## bare α-Al2O3(0001), surface Al atom (bonded to 3 O, and to N of the adsorbate; 0.3 Å above the adsorbate-free surface's top heavy atom) beside intact adsorbed HNEtMe, coverage 0.73 per nm²
r2SCAN ΔSCF on r2SCAN+rVV10 geometries results
remark: its calibration, in a metal, may not carry over
Al 2p3/2 BE (vs. E_vac of the adsorbate-free surface, one-point calibration to experiment): 78.20 eV